Q: What does rev-vdW-DF2 give for the band of the antisymmetric N-H stretch of NH2 bonded to Mo (mixed with the antisymmetric N-H stretch of weakly hydrogen-bonded NH2 bonded to Si; one mode per cell) at the reacting site after the step N-MoF5* + NH3 → N-MoF4(NH2)* + HF (earlier: MoF6 binds at N-H and loses F as HF; one surface proton had also moved) on β-Si3N4(0001) with 6.0 NH2 and 6.0 NH per nm² (1.5 nm² cell) (remark: not checked against measurements; the product may have lower forms)?
A: The IR band intensity per simulation cell (electric field along the surface normal) is 5.2 km/mol.

Task: estimate the optB88-vdW on rev-vdW-DF2 geometries result for an ordered monolayer of the alkyne C14H26 (R-C≡CH → RCC* + ½ H2, R = dodecyl) on clean Ta(110) (3.72 molecules per nm², 2 per cell) (remark: not checked against measurements; noisy by about 0.05 eV).
Answer: WF of the uncoated surface 4.99 eV

Task: estimate the optB88-vdW//rev-vdW-DF2 result for the surface reaction in which Ru(dmbd)(CO)3* on Ru(10-15) sheds its 2,3-dimethylbutadiene ligand onto the surface, giving Ru(CO)3* + dmbd* (dmbd: 2,3-dimethylbutadiene) (remark: the same calculation in rev-vdW-DF2 missed its lab check; it probably has a faster way to split; DFT didn't follow the whole path).
Answer: forward activation barrier from the adsorbed reactant 0.58 eV and energy of the activated complex relative to the reactant in the gas phase -4.09 eV

Q: What does transition-state theory on r2SCAN+rVV10 give for Zn/Nb(110) (single adatom) (remark: this method missed its lab check on barriers; only a scale, as the barrier is under 3 kT)?
A: The hopping rate per path in the easiest direction at 400 °C is 1.2e+11 s⁻¹.

Q: What does DD-r2SCAN give for P on O's site in wurtzite ZnO (space group P63mc) (net spin 0 μB at charge +1 and 1 μB at charge 0) (remark: one charge is never the lowest (negative U); a lower electronic state was found; such values missed their lab check)?
A: The E(q = +1, Req of q = 0) − E(q = +1, Req of q = +1) is 1.23 eV.

Q: What does DFT (r2SCAN) give for Si3Ge (P-4m2) with P on 1.04% of the Si sites (3.8×10²⁰ cm⁻³) (ordered alloy, periodic array of neutral dopants, site beside 4 Si, at the undoped r2SCAN lattice, site symmetry -42m, no spin-orbit coupling) (remark: the same calculation in HSE06 missed its lab check; another form is close in energy, and other methods may prefer it; the sampled k-points may miss some valleys)?
A: The Fermi level relative to the valence band maximum is 0.852 eV, the electron conductivity effective mass is 0.431 mₑ and the bare free-carrier plasmon energy is 1.10 eV.

Task: estimate the DFT (r2SCAN) result for a Ga atom (neighbours O at 1.87, 1.90 and 1.90 Å; nearest metal Ga at 3.03 Å; 1.72 Å from the defect) with the most spin in its sphere at an O vacancy with one H 2.3 Å away (charge 0; as H on metal; the missing O was bonded to 1 In and 2 Ga; the metals nearest to the vacant site are Ga at 1.7 Å, Ga at 2.0 Å, In at 2.2 Å, Zn at 3.1 Å and Ga at 3.2 Å) in amorphous In-Ga-Zn-O (In:Ga:Zn = 1:4:1) (remark: not checked against measurements; a learned potential made the glass; this method's Ga and In couplings were 30 to 70% too small in two measured radicals; the isotropic part lacks core polarization; this form is never the stable one in HSE06).
Answer: isotropic ⁶⁹Ga hyperfine interaction A_iso 3015 MHz, smallest-magnitude principal value of the ⁶⁹Ga hyperfine tensor 2940 MHz, ⁶⁹Ga hyperfine principal value (intermediate in magnitude) 2942 MHz and largest-magnitude ⁶⁹Ga A-tensor principal component 3163 MHz

Q: What does RPBE give for S bound to a monovacancy in cubic cobalt (Co) (space group Fm-3m, No. 225) (ferromagnetic, S next to 12 Co, including the vacancy's formation, S taken from H2S with release of H2) (remark: not checked against measurements)?
A: The energy of solution ΔE_sol (ZPE not included) is 1.23 eV.